Formula; Symmetry; System; Method; Remark; Result
(101) surface of α-cristobalite SiO2 at an initial F coverage of 4.9 nm⁻² and an added HF coverage of 1.2 nm⁻²; -; simulation cell with a 1.63 nm² cross-section parallel to the surface; r²SCAN+rVV10; a rebuilt layer, which a real surface needn't reach; no. of broken back bonds (whole cell) 2
2H-MoS2; P63/mmc; Re on Mo's site; DD-RSH-CAM; -; "no-phonon line energy for hole trapping by the defect in charge state 0 0.93 eV; Franck–Condon relaxation energy on hole trapping by the 0 charge state 0.19 eV; average phonon energy ⟨ħω⟩ for hole trapping at a defect of charge 0 24 meV; Huang–Rhys factor S (lower bound, hole capture, q = 0) 7.9; classical energy barrier for hole capture by multiphonon emission at charge 0 0.70 eV; Eem (radiative h⁺ capture, initial charge 0) 0.74 eV"